Simulation summary

CoCa2O2Cl2 [I4/mmm] / DFT-r2SCAN / DOS within ~0.2 eV of E_F: 0.098 states/eV per atom / degree of spin polarisation around E_F: -35.50 % / largest atomic spin magnetic moment: 2.345 μB
IrRh4Fe5 [P4/m] / DFT-PBEsol / DOS within ~0.2 eV of E_F: 1.027 states/eV per atom / degree of spin polarisation around E_F: -72.54 % / largest atomic spin magnetic moment: 3.231 μB
Ni3CoFe2Mn2 [P4mm], at p = 5 GPa / DFT-PBEsol / DOS within ~0.2 eV of E_F: 1.195 states/eV per atom / largest atomic spin magnetic moment: 2.307 μB
Pb2Si3C3Sn2 [P3m1] / rev-vdW-DF2 / DOS within ~0.2 eV of E_F: 0.333 states/eV per atom
Fe6ZnSi [P2/m] / TPSS / DOS within ~0.2 eV of E_F: 0.604 states/eV per atom / degree of spin polarisation around E_F: -2.92 % / largest atomic spin magnetic moment: 2.502 μB
β-LiAl [Fd-3m], +1.5% biaxial strain in the (001) plane, other dimensions held / revPBE / DOS within ~0.2 eV of E_F: 0.189 states/eV per atom / average Fermi velocity: 5.617 10⁵ m/s / strain energy E_s: 2.865 meV per atom / direction-averaged in-plane stress σ_ip (positive for tension): 1.537 GPa
NbTiN2 [P-6m2], in the HfNbN2 lattice / r2SCAN+rVV10 / DOS within ~0.2 eV of E_F: 0.526 states/eV per atom / average Fermi velocity: 3.167 10⁵ m/s
MoTaS2Se2 [P-6m2], -1.5% equibiaxial strain in (0001) / DFT (LDA) (remark: doubtful: the average over energy may be far from the value at the Fermi level itself, and can even change the other way) / DOS within ~0.2 eV of E_F: 0.516 states/eV per atom
Hf2Zr2NbN5 [I4/mmm], at 5 GPa / DFT-PBE / DOS within ~0.2 eV of E_F: 0.305 states/eV per atom
Sn2NiCu5 [Amm2] / DFT (LDA) / DOS within ~0.2 eV of E_F: 0.398 states/eV per atom
ZnSnSe2 [R-3m] / DFT-r2SCAN / DOS within ~0.2 eV of E_F: 0.098 states/eV per atom
copper indium oxide [P4mm], at p = 16 GPa / DFT-PBE / DOS within ~0.2 eV of E_F: 0.256 states/eV per atom / average Fermi velocity: 6.222 10⁵ m/s
TiNaNBr [R3m] / SCAN (remark: doubtful) / DOS within ~0.2 eV of E_F: 0.192 states/eV per atom / degree of spin polarisation around E_F: 93.53 %
ZrMoP2 [Imm2] / optB88-vdW / DOS within ~0.2 eV of E_F: 0.312 states/eV per atom / average Fermi velocity: 2.486 10⁵ m/s
hcp Cu [P63/mmc] / DFT-r2SCAN / DOS within ~0.2 eV of E_F: 0.310 states/eV per atom / average Fermi velocity: 10.09 10⁵ m/s / Hill-averaged shear modulus G_H: 53.41 GPa / Young's modulus (Voigt–Reuss–Hill average): 144.2 GPa / elastic stiffness c11: 237.2 GPa / elastic stiffness c12: 143.1 GPa; vs observed: Cu (Fm-3m): shear modulus 47 GPa (298 K); Cu (fcc, Fm-3m): Young's modulus 130 GPa (298 K)
face-centered cubic aluminium / DFT-PBE / DOS within ~0.2 eV of E_F: 0.395 states/eV per atom / average Fermi velocity: 15.12 10⁵ m/s
elemental tin [Imma], -4.5% equibiaxial strain in (001) / DFT (LDA) / DOS within ~0.2 eV of E_F: 0.415 states/eV per atom / average Fermi velocity: 13.02 10⁵ m/s
NiCoRuSi6 [Imm2], under +1.5% shear between [100] and [001] / DFT (LDA) / DOS within ~0.2 eV of E_F: 0.339 states/eV per atom / strain energy E_s: 0.384 meV per atom / τ_shear: 0.599 GPa
Ti3ZrSi4 [Pm], +2.4% equibiaxial strain in (100) / r2SCAN+SOC / DOS within ~0.2 eV of E_F: 0.287 states/eV per atom
ZrHf4C4P [R3m] / LAK / DOS within ~0.2 eV of E_F: 0.135 states/eV per atom
Sn2FeMn5 [Amm2], +2.4% equibiaxial strain in (010) / DFT-PBE / DOS within ~0.2 eV of E_F: 0.907 states/eV per atom / degree of spin polarisation around E_F: 8.96 % / largest atomic spin magnetic moment: 1.847 μB / strain energy E_s: 13.48 meV per atom / direction-averaged in-plane stress σ_ip (positive for tension): 6.322 GPa
A15 vanadium-gallium / DFT-PBE / DOS within ~0.2 eV of E_F: 1.782 states/eV per atom / degree of spin polarisation around E_F: -5.59 % / largest atomic spin magnetic moment: 0.202 μB / relative energy E_rel (reference: P63/mmc structure): -76.51 meV per atom
Ga4InPSb4 [R3m] / revTPSS / DOS within ~0.2 eV of E_F: 0.063 states/eV per atom
ZrPt3Si2Ge2 [Pm] / DFT-PBE / DOS within ~0.2 eV of E_F: 0.513 states/eV per atom